Calculated properties

| Compound | Case | Theory | Remark | Bader charge of the reacting N atom at the transition state [e] | Bader charge of the reacting H atom at the transition state [e] | Bader charge of the reacting Hf atom at the transition state [e] | Bader charge of the reacting Cl atom at the transition state [e] |
|---|---|---|---|---|---|---|---|
| amorphous Si3N4 with 4.3×10¹⁴ cm⁻² NH2 and 4.3×10¹⁴ cm⁻² NH | reaction N-H* + HfCp2Cl2 → N-Hf(C5H5)2Cl* + HCl (HfCp2Cl2 = dichlorobis(cyclopentadienyl)hafnium) at a full inhibitor layer of acetic acid (bound by AcOH + NH2* → C2H3O2* + NH3; 4.3 per nm²), in-plane cell area 1.16 nm² | r²SCAN+rVV10 | a spectator ligand has slipped on or left its metal; one patch of a glass that a learned potential made; the slab has a lower form | -2.11 | 0.40 | 2.30 | -0.53 |